Simulation summary

Compound & Space group & Functional & N(E$_F$) [per eV per atom] \\
\hline
rhombohedral NiPd$_3$As$_8$ & R$\bar{3}$ & r²SCAN & 0.17 \\